First-principles data

monoclinic Li₄CoFe₃O₈ [#5] by r2SCAN+U → maximum local moment m_max 3.71 Bohr magnetons, Js 0.06 T, energy by which FM order is favored over the best competing order -250 meV per magnetic atom